Simulation summary

Formula  Symmetry  Theory  Δω = ω(compressed) − ω0 of the highest Raman-active mode at 1% linear compression [cm-1]
NdNi2Si2  I4/mmm  DFT-PBEsol  15.5
monoclinic Al3Be2Mn2Rh5Se16  No. 10  DFT (r2SCAN)  28.3
orthorhombic NiGe  Pnma  DFT (r2SCAN)  13.2
tetragonal Rh5Si2Sn  No. 140  DFT-PBEsol  7.80
orthorhombic Ge2Pt3  No. 62  DFT (r2SCAN)  12.5
orthorhombic Fe2Mo2Si5V2  No. 72  DFT (r2SCAN)  30.3
monoclinic Ge3Ni5  No. 15  DFT (r2SCAN)  17.4
trigonal AlFe2Ge2  No. 156  r2SCAN+rVV10  16.3
CaBeSi  P63/mmc  DFT (r2SCAN)  19.6
TiRhPt6BeSi  I4mm  DFT (r2SCAN)  29.3
orthorhombic Cu3Ge2  No. 62  DFT (r2SCAN)  15.1
orthorhombic Al5Ge3  No. 51  DFT (r2SCAN)  16.1
SrBeGe  P63/mmc  DFT-PBEsol  17.9
orthorhombic BeRh2Ru2Si2  No. 62  DFT (r2SCAN)  27.1
tetragonal BeIrPt6SiTi  No. 107  DFT (r2SCAN)  29.7
tetragonal BeCu2Se4Si  No. 82  DFT (r2SCAN)  23.4
monoclinic Pt6Si5  No. 11  DFT (r2SCAN)  21.4
cubic GeHf2N4  No. 227  DFT (r2SCAN)  40.2
tetragonal Ga2SnTc  No. 113  r2SCAN+rVV10  17.7
orthorhombic Co3Ge2  No. 62  DFT (r2SCAN)  18.9